Compound, Symmetry, Case, Functional, Remark, Surface formation energy [J m⁻²]
copper magnesium scandium selenide CuMg2ScSe4, "Cm, no. 8", (20-1) surface plane, r2SCAN, may be polar, 0.36